InP (F-43m) with Ga on 1.56% of the In sites (3.1×10²⁰ cm⁻³), periodic array of neutral dopants, at the undoped r2SCAN+rVV10 lattice, no spin-orbit coupling; LAK on r2SCAN geometries (remark: not checked against measurements); free-carrier-to-dopant ratio n_free/N_dop (carriers in host bands): 0.00
C-substituted GaAlAs2 (P-4m2, 3.12% of Ga atoms replaced, dopant density 3.4×10²⁰ cm⁻³), ordered alloy supercell, periodic charge-neutral doping, pristine r2SCAN lattice constants, SOC not included; TASK on r2SCAN geometries (remark: not checked against measurements; one dopant per cell can't show mixed charge states); free-carrier-to-dopant ratio n_free/N_dop (carriers in host bands): 0.00